First-principles data

A neutral vacancy on the silver sublattice (V_Ag) (site 2 of 2) in LiAg3Br4 in I-42m (32-atom host supercell) was studied in HSE06, where its theoretical widest gap near the Fermi level equals 3.221 eV and its theoretical gap between filled and empty levels equals 0.000 eV.